Simulation summary

We ran ωB97M-V//ωB97X-D3(BJ) on gaseous MnCp(CO)2(PF3)⁺ (cation of: dicarbonyl(cyclopentadienyl)(trifluorophosphine)manganese) and found that its 2S+1 (ground state) is 2.